Q: What does r²SCAN on HSE06 geometries give for the complex formed by beryllium replacing gallium and zinc replacing gallium in wurtzite gallium(III) nitride (charge -1, spin 1/2, about C1 symmetry, nucleus: Ga with 4 N at 1.93 to 1.96 Å, 1.96 Å from the atom with the most spin)?
A: The ⁶⁹Ga quadrupolar coupling constant C_Q is 5.61 MHz and the integrated spin magnetization in the atom's Voronoi volume is -0.004 electrons.